Computed values

[r²SCAN] Ga2Ca3P4 [C2/c, no. 15]: r2SCAN band gap without spin-orbit coupling = 1.31 eV
[r2SCAN+U shifted to the HSE06 gap] FeAgLaCaO6 [Pc, no. 7]: long-wavelength refractive index = 2.70, ε∞ = 7.29, n at 589 nm = 3.41, zero-frequency electronic birefringence Δn(0) = 0.344, Δn at 589 nm = 0.707, photon energy hν at the 1 per micron onset of direct absorption = 1.70 eV